Simulation summary

We ran GGA-PBEsol on a (100) slab of ordered Hf<sub>0.5</sub>Zr<sub>0.5</sub>Si (Pmn2<sub>1</sub>) (3.8 Å slab) and found that its mean density of states in a window of roughly ±0.2 eV centred on E<sub>F</sub> is 0.601 states/eV per atom.